DFT results

| Formula | Space group | Method | Distance to the next valence band [eV] |
|---|---|---|---|
| Cl4 I2 O6 Pb3 | C2/c | r²SCAN | 0.00 |
| Ba1 Hf1 Se3 | C2/c | r²SCAN+rVV10 | 0.00 |
| KAlP4O12 | C2/m | r²SCAN | 0.04 |
| Ba1 Cs2 Cu2 H6 | C2/m | r²SCAN | 0.05 |
| Ag1 Al1 Si1 Te4 | I-4 | r²SCAN+rVV10 | 0.00 |
| Br6 Cs1 H1 Pd1 | P-1 | r²SCAN+rVV10 | 0.18 |
| Br3 Cl1 H2 Pr2 | P3m1 | r²SCAN+rVV10 | 0.20 |
| FrTmO2 | P63/mmc | r²SCAN | 0.22 |
| Dy1 O2 Pm1 Se1 | P2_1/m | r²SCAN | 0.10 |
| Ba3Ti2S7 | I4/mmm | r²SCAN | 0.00 |
| Ag1 Br6 Na1 Sn2 | R3 | r²SCAN+rVV10 | 0.51 |
| Cl1 S3 Tl1 | P-1 | r²SCAN+rVV10 | 0.10 |